| crystal | symmetry | system | functional | remark | base-10 logarithm of the solid solubility of chlorine at 100 °C in atoms per matrix atom | base-10 logarithm of the solid solubility of chlorine at 400 °C in atoms per matrix atom | base-10 logarithm of the solid solubility of chlorine at 800 °C in atoms per matrix atom |
|---|---|---|---|---|---|---|---|
| Ta2AlC | P63/mmc | interstitial Cl, under 1 bar of Cl2, if no compound forms | r2SCAN+rVV10 on rescaled r2SCAN geometries | not checked against measurements | -32.3 | -20.2 | -14.6 |